DFT results

formula & case & method & remark & interlayer spacing between cation layers 7 and 8 (numbered from the surface with the higher vacuum level) [Å] \\
\hline
a free-standing (101) film of 8 cation layers cut from tetragonal (P42/nmc) Hf0.5Zr0.5O2 & indexed on a 3.6 × 3.6 × 5.2 Å cell, Hf and Zr in alternate planes, in-plane lattice relaxed, with areas as cut, bare & r2SCAN+rVV10 & not checked against measurements & 2.966 \\